Computed values

With PBEsol, we obtain for a (110) surface slab of MgY$_{2}$Au (~8 Å thick, outermost Au replaced by Hg) an average nearest-neighbor distance ⟨d$_{NN}$⟩ of 3.110 Å, a vertical distance between the top and bottom atoms of 5.379 Å and a nearest-neighbour separation between a substitutional atom and the host film of 3.090 Å.
Calculations on the (10-10) surface of Sc3Cu4Si2 (P-62m) (21.9 Å film) with r2SCAN yield an average nearest-neighbor distance ⟨d$_{NN}$⟩ of 2.519 Å, a height difference between the highest and lowest nuclei in the film of 20.96 Å and a separation of the closest pair of atoms of 2.422 Å.
Calculations on a (11$\bar{2}$0) surface slab of In$_{2}$CoNiSb$_{2}$ (around 9 Å thick, {110} surface in the parent cubic setting, substitutional Cu on the outermost Co sites) with PBEsol yield an average nearest-neighbor distance ⟨d$_{NN}$⟩ of 2.607 Å, a vertical distance between the top and bottom atoms of 6.926 Å and a nearest-neighbour separation between a substitutional atom and the host film of 2.633 Å.
With r2SCAN, we obtain for NaBTiO$_{4}$ (100) (#82) (film thickness 4.9 Å) an average nearest-neighbor distance ⟨d$_{NN}$⟩ of 1.633 Å, a height difference between the highest and lowest nuclei in the film of 3.344 Å and a separation of the closest pair of atoms of 1.444 Å.
With r2SCAN, we obtain for Ti$_{5}$Zn$_{2}$Al (100) (#139) (film thickness 7.9 Å) an average nearest-neighbor distance ⟨d$_{NN}$⟩ of 2.722 Å, a height difference between the highest and lowest nuclei in the film of 5.960 Å and a separation of the closest pair of atoms of 2.685 Å.
With r2SCAN, we obtain for Fe$_{6}$Co (110) (#139) (film thickness 5.9 Å) an average nearest-neighbor distance ⟨d$_{NN}$⟩ of 2.434 Å, a height difference between the highest and lowest nuclei in the film of 4.083 Å and a separation of the closest pair of atoms of 2.391 Å.
With r2SCAN, we obtain for rock-salt thorium mononitride (001) (film thickness 15.4 Å) an average nearest-neighbor distance ⟨d$_{NN}$⟩ of 2.477 Å, a height difference between the highest and lowest nuclei in the film of 12.74 Å and a separation of the closest pair of atoms of 2.378 Å.
Calculations on a (11-20) film of LaScNi2Si2 (about 8 Å thick (on the ordered crystal's own axes), with Ce for the outermost La) with PBEsol yield an average nearest-neighbor distance ⟨d$_{NN}$⟩ of 2.487 Å, a vertical distance between the top and bottom atoms of 6.279 Å and a nearest-neighbour separation between a substitutional atom and the host film of 2.946 Å.
With r2SCAN, we obtain for Ba$_{2}$Y$_{2}$Bi$_{2}$S (100) (#139) (film thickness 5.2 Å) an average nearest-neighbor distance ⟨d$_{NN}$⟩ of 2.991 Å, a height difference between the highest and lowest nuclei in the film of 3.998 Å and a separation of the closest pair of atoms of 2.636 Å.
With r2SCAN, we obtain for the (10-10) surface of RhCu5 (R32) (5.1 Å film) an average nearest-neighbor distance ⟨d$_{NN}$⟩ of 2.454 Å, a height difference between the highest and lowest nuclei in the film of 3.865 Å and a separation of the closest pair of atoms of 2.403 Å.
Calculations on ordered Hf$_{0.5}$Zr$_{0.5}$As$_{0.5}$P$_{0.5}$ (11$\bar{2}$0) (#160) (film thickness 7.3 Å) with r2SCAN yield an average nearest-neighbor distance ⟨d$_{NN}$⟩ of 2.530 Å, a height difference between the highest and lowest nuclei in the film of 5.930 Å and a separation of the closest pair of atoms of 2.420 Å.
Calculations on CoNiSi (001) (#62) (film thickness 3.5 Å) with PBEsol yield an average nearest-neighbor distance ⟨d$_{NN}$⟩ of 2.277 Å, a height difference between the highest and lowest nuclei in the film of 2.475 Å and a separation of the closest pair of atoms of 2.213 Å.
Calculations on MgAg$_{3}$Ga$_{3}$ (0001) (#148) (film thickness 10.4 Å) with r2SCAN yield an average nearest-neighbor distance ⟨d$_{NN}$⟩ of 2.683 Å, a height difference between the highest and lowest nuclei in the film of 8.618 Å and a separation of the closest pair of atoms of 2.602 Å.
Calculations on the (100) surface of Cd3Zn2S2Te3 (Imm2) (8.6 Å film) with HSE06 yield an average nearest-neighbor distance ⟨d$_{NN}$⟩ of 2.547 Å, a height difference between the highest and lowest nuclei in the film of 8.031 Å and a separation of the closest pair of atoms of 2.307 Å.
With r2SCAN, we obtain for MgTiAu$_{4}$ (010) (#65) (film thickness 8.6 Å) an average nearest-neighbor distance ⟨d$_{NN}$⟩ of 2.780 Å and a separation of the closest pair of atoms of 2.749 Å.
Calculations on ordered InAs$_{0.25}$Sb$_{0.75}$ (010) (#12) (film thickness 10.4 Å) with r2SCAN yield an average nearest-neighbor distance ⟨d$_{NN}$⟩ of 2.845 Å, a height difference between the highest and lowest nuclei in the film of 9.006 Å and a separation of the closest pair of atoms of 2.696 Å.